| formula | space group | functional | main EELS peak energy (TDDFT) [eV] |
|---|---|---|---|
| Ta2TcRu | Fm-3m | time-dependent LDA | 24.8 |
| Rb2LiAlCl6 | Fm-3m | time-dependent LDA | 22.9 |
| LiAlS2 | No. 122 | time-dependent r2SCAN | 18.1 |
| RaHCl | No. 129 | time-dependent LDA | 23.0 |
| Li2BaSiS4 | No. 121 | time-dependent r2SCAN | 20.4 |
| Os2Pt | No. 166 | time-dependent r2SCAN | 32.5 |
| Cr2TcAlSi5 | No. 107 | time-dependent LDA | 21.5 |
| WRu4B7 | No. 187 | time-dependent LDA | 27.4 |
| Nb2RuB2 | No. 127 | time-dependent LDA | 24.4 |
| PaCl4 | No. 141 | time-dependent LDA | 24.7 |
| CsLiCl2 | P4/nmm | time-dependent LDA | 21.3 |
| Gd2H4S | No. 166 | time-dependent r2SCAN | 18.0 |
| RaBe2Cl6 | No. 5 | time-dependent LDA | 22.8 |
| TeCl4 | No. 141 | time-dependent LDA | 21.6 |
| Os2AlSi | Fm-3m | time-dependent LDA | 24.9 |
| EuCl9 | No. 148 | time-dependent LDA | 23.3 |
| MnOs | No. 221 | time-dependent r2SCAN | 28.5 |
| Ba2Rh3Ir2B4 | No. 69 | time-dependent LDA | 27.1 |
| W4Os | No. 87 | time-dependent LDA | 26.2 |
| CsSi2P3 | No. 115 | time-dependent LDA | 19.3 |
| NaICl6 | R-3 | time-dependent LDA | 20.4 |
| Ta6IrSi | No. 200 | time-dependent LDA | 22.6 |
| Li4P2S6 | No. 162 | time-dependent LDA | 19.1 |
| Tc4H3 | No. 227 | time-dependent r2SCAN | 29.0 |
| AlWO4 | C2/m | time-dependent LDA | 26.4 |
| LaVGe3 | No. 194 | time-dependent r2SCAN | 16.4 |
| Re3Tc | P63/mmc | time-dependent LDA | 28.2 |
| LiBeP | No. 129 | time-dependent LDA | 17.4 |
| MgHSCl | Pmn21 | time-dependent LDA | 19.2 |
| LiMg2AlS4 | I-4 | time-dependent LDA | 16.9 |
| wurtzite AlN | P63mc | time-dependent LDA | 21.1 |
| W2TcAlSi5 | No. 129 | time-dependent LDA | 21.8 |